Crystal, Space group, Theory, Remark, Result
ErTmW2N6, C2/c, DFT-r2SCAN, -, density of states effective mass for electrons 3.7 m_0; N_C (300 K) 1.8e+20 cm⁻³; energy separation to the next conduction band 0.00 eV; effective mass of holes 1.1 m_0; m_dh* 1.7 m_0; N_v at 300 K 5.7e+19 cm⁻³
Y₆Pt₂Te₃Se, #12, r²SCAN+rVV10, -, minimum yttrium–platinum bond distance d_min 2.81 angstrom; minimum yttrium–selenium bond distance d_min 2.94 angstrom; minimum yttrium–tellurium bond distance d_min 3.07 angstrom
C₁₄H₁₀Cl₂Fe₂O₄Si, #15, r²SCAN+rVV10, -, hole effective mass m_h* at 17° from [001] 15 m_0; b-axis hole effective mass 28 m_0
Ca₆PoSe₅, #12, r²SCAN+rVV10, -, formation energy per atom -2.19 eV per atom
Au₁₃Al₅, #12, DFT-r2SCAN, -, occupation n_5d per Au atom 9.7; occupied Au 5d band center relative to the Fermi level -5.19 eV; occupation n_3p per Al atom 2.5; occupied Al 3p band center relative to the Fermi level -4.65 eV
C₁₄H₁₄N₄O₃, #2, r²SCAN+SOC, -, valence-band spin splitting 0.00 meV; VB spin-splitting coefficient α 0.00 eV Å; conduction-electron spin splitting 0.00 meV; conduction-band spin-splitting coefficient α 0.00 eV Å
Y7Ni2Zn, P4/mbm, DFT-r2SCAN, -, ⟨V_Bader⟩(Y) 22.9 Å^3; ⟨V_Bader⟩(Ni) 30.7 Å^3; ⟨V_Bader⟩(Zn) 35.0 Å^3
Rb₃ReBr₂F₆, #12, DFT-r2SCAN, -, modulus of the Re atomic spin moment with SO coupling 0.88 μB; total spin moment (SOC included) 1.94 μB per formula unit
V₃O₅F, #38, DFT-HSE06, -, computed energy band gap 1.68 eV
SrAu₂SiTe₄, #23, r²SCAN+SOC, -, E_g (r2SCAN+SOC) 0.21 eV
CdGaSbTe, #160, GW (G0W0@r²SCAN), -, computed energy band gap 0.73 eV
C14H14ClN3O, P-1, r²SCAN+rVV10, -, minimum hydrogen–nitrogen bond distance d_min 1.01 angstrom; minimum carbon–hydrogen bond distance d_min 1.08 angstrom; minimum carbon–nitrogen bond distance d_min 1.16 angstrom; minimum carbon–oxygen bond distance d_min 1.25 angstrom; nearest-neighbour spacing d(C–C) 1.38 angstrom; minimum carbon–chlorine bond distance d_min 1.74 angstrom
NbW₇, #123, DFT-r2SCAN, -, ⟨q_Bader⟩(Nb) 0.83 e; ⟨q_Bader⟩(W) -0.12 e
RbInICl, R3m, r²SCAN+rVV10, -, volume 38.8 Å3/atom
ErGa, #63, DFT-r2SCAN, -, optical reflectivity R at 450 nm 38 %; optical reflectivity R at 550 nm 46 %; optical reflectivity R at 633 nm 47 %; optical reflectivity R at 650 nm 48 %
Tl₃InV₂Cl₉, #12, r²SCAN+U+rVV10, -, occupation n_3d per V atom 3.5; centroid of the occupied V 3d PDOS (E_VBM = 0) -1.90 eV; occupation n_3p per Cl atom 5.5; centroid of the occupied Cl 3p PDOS (E_VBM = 0) -3.43 eV
La4Pt3Au5, Pm, DFT-r2SCAN, -, DOS at the Fermi level 0.44 per eV per atom
YbSi₃, #139, DFT-r2SCAN, -, nearest-neighbour spacing d(Si–Si) 2.42 angstrom; minimum ytterbium–silicon bond distance d_min 2.94 angstrom
Y₈CP₃S₃, #166, DFT-r2SCAN, -, formation energy per atom -1.78 eV per atom
BaPt₂Sb, #166, r²SCAN+rVV10, -, formation energy per atom -0.77 eV per atom
V₃Rh₅Pd, #193, DFT-r2SCAN, -, DOS at the Fermi level 0.84 per eV per atom
Ba₆RhSe₂Br₃, #12, r²SCAN+rVV10, -, minimum barium–rhodium bond distance d_min 2.99 angstrom; minimum barium–selenium bond distance d_min 3.25 angstrom; minimum barium–bromine bond distance d_min 3.37 angstrom
PtTeS, #12, r²SCAN+rVV10, -, "free-carrier plasma frequency 1.78 eV; RMS Fermi velocity 3.73 ×10⁵ m/s; ρ·λ 61.8 ×10⁻¹⁶ Ω m²; ω_p,min 1.61 eV; plasma frequency along the direction where it is highest 1.94 eV; ρλ product along the best axis 55.1 ×10⁻¹⁶ Ω m²"
SrCoNiSi₂, #119, DFT-r2SCAN, "metallic, and in good metals electrons carry most of the heat", bulk modulus divided by modulus of rigidity 1.21; compressional wave velocity 5.41 km/s; transverse sound velocity 3.39 km/s; mean sound velocity v_m 3.73 km/s; Debye temperature 434 K; minimum lattice contribution to the thermal conductivity 1.0 W/m-K